MACE-MPA-0 (machine-learned potential) predicts that bcc elemental tantalum has an energy per atom referenced to the Cccm structure of -122.7 meV per atom.